| compound | space group | case | functional | remark | substitution energy [eV] |
|---|---|---|---|---|---|
| Ge$_{3}$Si$_{3}$N$_{8}$ | Pm, no. 6 | Ce substitutional on Si (CeSi) (site 2 of 3), 1 in 6 | SevenNet-l3i5+D3(BJ) (machine-learned potential) | - | 2.6 |
| SiAl2 | I4/mmm | Ni substituting for Al, 1 in 18 | DFT-PBEsol | doubtful: it includes the strain energy of another functional's geometry | -1.0 |